First-principles data

When unstrained Fe3Ga (Fm-3m) is measured, the ordered moment is 1.5 μB (for Fe, 298 K, site A). GGA-PBEsol predicts that L12 Fe3Ga in Pm-3m (-1% biaxial strain in the (001) plane) has a N(E) within ~0.2 eV of E$_F$ of 0.564 states/eV per atom, a mean carrier speed at the Fermi energy of 2.630 10⁵ m/s, a spin polarization near the Fermi level of -1.02 %, a largest local spin magnetic moment μ$_{spin}$ of 2.342 μB, an E(ε) − E(0) of 1.032 meV atom⁻¹ and a ⟨σ$_∥$⟩ (tension positive) of -1.417 GPa. HSE06 predicts that Y2RhAuAl4 in Amm2 has a N(E) within ~0.2 eV of E$_F$ of 0.328 states/eV per atom. AM05 predicts that Mg$_6$IrPd$_2$ in P$\bar{3}$m1 has a N(E) within ~0.2 eV of E$_F$ of 0.370 states/eV per atom. optB88-vdW predicts that BaRh$_2$GaAs in I4mm (ε$_{biax}$ = -0.5% in the (100) plane) has a N(E) within ~0.2 eV of E$_F$ of 0.322 states/eV per atom, an E(ε) − E(0) of 0.383 meV atom⁻¹ and a ⟨σ$_∥$⟩ (tension positive) of -0.553 GPa. GGA-PBEsol gives BaCuP in P63/mmc a N(E) within ~0.2 eV of E$_F$ of 0.191 states/eV per atom, an ab-plane unscreened plasma frequency of 2.308 eV, an unscreened plasma frequency along c of 1.413 eV, a direction-averaged ρλ of 56.40 10⁻¹⁶ Ω m², an in-plane ρ$_0$ × λ (⊥ c) of 46.62 10⁻¹⁶ Ω m² and a c-axis resistivity–mean free path product of 97.11 10⁻¹⁶ Ω m². r²SCAN gives CaAu$_5$ in F$\bar{4}$3m a N(E) within ~0.2 eV of E$_F$ of 0.318 states/eV per atom, a ħω_p (directional average) of 4.530 eV and a direction-averaged ρλ of 19.76 10⁻¹⁶ Ω m². LDA predicts that Sc$_2$PdAg in Fm$\bar{3}$m has a N(E) within ~0.2 eV of E$_F$ of 0.831 states/eV per atom and a mean carrier speed at the Fermi energy of 4.600 10⁵ m/s. LDA predicts that ordered Ti$_{0.5}$Hf$_{0.5}$Ir in P4/mmm has a N(E) within ~0.2 eV of E$_F$ of 0.669 states/eV per atom and a mean carrier speed at the Fermi energy of 3.719 10⁵ m/s. WC gives LaNiAl in P$\bar{6}$2m a N(E) within ~0.2 eV of E$_F$ of 0.747 states/eV per atom. r²SCAN predicts that TiVMo2O6 in R3 (remark: doubtful) has a N(E) within ~0.2 eV of E$_F$ of 0.216 states/eV per atom, a spin polarization near the Fermi level of -86.31 % and a largest local spin magnetic moment μ$_{spin}$ of 1.724 μB. LDA (VWN) predicts that PtTe in R$\bar{3}$m (uniaxial strain ∥ [1$\bar{1}$00]: -2.4%) has a N(E) within ~0.2 eV of E$_F$ of 0.471 states/eV per atom and a mean carrier speed at the Fermi energy of 7.848 10⁵ m/s. GGA-PBEsol predicts that NbNiCo$_4$ in F$\bar{4}$3m has a N(E) within ~0.2 eV of E$_F$ of 1.739 states/eV per atom, a spin polarization near the Fermi level of -66.64 %, a Voigt–Reuss–Hill shear modulus of 96.96 GPa, an isotropic Young's modulus in the Voigt–Reuss–Hill (VRH) scheme of 255.5 GPa, an elastic tensor component C$_{11}$ of 357.1 GPa and an elastic tensor component C$_{12}$ of 171.9 GPa.